Formula & Case & Theory & Remark & Mean net charge per OH from Bader analysis (bound to 2 cations, higher-vacuum-level face) [e] & avg. bond length of OH bound to 3 cations (higher-E_vac face) [Å] & Mean net charge per OH from Bader analysis (bound to 3 cations, higher-vacuum-level face) [e] \\
\hline
isolated slab with 8 metal-atom layers built from bulk P21/c Hf0.5Zr0.5O2 in the (011) orientation & cations ordered in alternating Hf and Zr planes, 3 HCl per surface, in-plane cell area 38 Å² & r²SCAN+rVV10 & not checked against measurements; some molecules are loosely bound and turn easily; sensitive to the arrangement of H & -0.66 & 2.29 & -0.70 \\